## monoclinic InAl₅As₆ (C2)
r2SCAN+D4 results
m_h* (harmonic average over directions): 0.253 m0